With DFT-PBEsol, we obtain for a neutral Zr vacancy in HfZrN2 in P4/mmm (under +1% of biaxial strain in the (001) plane, 32-atom cell, from the pure elements) (remark: doubtful) an energy of formation of 3.3 eV.
With DFT-PBEsol, we obtain for a neutral Lu vacancy in CsLuS2 in P63/mmc (32-atom cell, from the pure elements) (remark: doubtful) an energy of formation of 9.7 eV.